DFT results

[ωB97M-V//r²SCAN+rVV10] OH-terminated amorphous SiO2 (4.1 OH nm⁻²), reaction WF6 → WF5* + F* at a full inhibitor layer of (dimethylamino)trimethylsilane (bound by SiMe3(NMe2) + H* → SiC3H9* + C2H7N; 2.8 per nm²), 1.45 nm² of surface per supercell (remark: not checked against measurements; from a constrained structure, not a true saddle; includes a rearrangement of the surface; one patch of a glass that a learned potential made; the slab has a lower form): ETS relative to the separated reactants = 0.52 eV, barrier height measured from the adsorbed state = 0.86 eV, shift of the transition-state energy by the inhibitor, inhibited less uninhibited surface, each at its best site = 0.20 eV